Computed values

| compound | case | theory | remark | out-of-plane IR intensity per cell [km/mol] |
|---|---|---|---|---|
| α-quartz SiO2(10-10) with 7.6 vicinal silanols per nm² | band of the Si-O stretch of OH bonded to Si (mixed with the motion of the slab's own bonds; bend of OH bonded to Si; the 2nd highest in wavenumber of 3 such; 2 modes per cell) at the reacting site after the step O-H* + HfCl4 → O-HfCl3* + HCl, 1.3 nm² cell | rev-vdW-DF2 | not checked against measurements; the product may have lower forms; less sure, as it couples to atoms that were held | 95 |